Formula & Space group & Functional & Result \\
\hline
Ca3Al2N4 & C2/c, #15 & an optimally tuned hybrid (PBE-based) & calculated difference between the minimum direct gap and the fundamental gap with the optimally tuned hybrid functional 0.00 eV; optimally tuned short-range exact-exchange fraction 21.9 %; spread of the WF selected for tuning 1.65 Å² \\
S2Br2 & Aea2 & an optimally tuned hybrid (PBE-based, with a spin-orbit correction) & calculated difference between the minimum direct gap and the fundamental gap with the optimally tuned hybrid functional 0.19 eV \\
monoclinic As2Se3 & P21/c & an optimally tuned hybrid (PBE-based, with a spin-orbit correction) & calculated difference between the minimum direct gap and the fundamental gap with the optimally tuned hybrid functional 0.28 eV \\